DFT results

WC run on Sc6Se5S (P-62m) (remark: doubtful: it includes the strain energy of another functional's geometry) finished: energy of mixing from ScS and ScSe in the P63/mmc structure = 5.435 meV/atom